{"formula": "Al4Ir2MoRu2", "sg": "P3m1", "case": "uniaxial strain ∥ [0001]: +3%, transverse dimensions constant", "xc": "SCAN", "density of states within about 0.2 eV of the Fermi energy [states/eV per atom]": 0.674, "strain energy Es [meV/atom]": 10.71, "σ_uniaxial (tensile > 0) [GPa]": 6.831}
{"formula": "Lu", "sg": "P63/mmc", "xc": "DFT-r2SCAN", "density of states within about 0.2 eV of the Fermi energy [states/eV per atom]": 1.653, "mean Fermi speed [10⁵ m/s]": 3.057}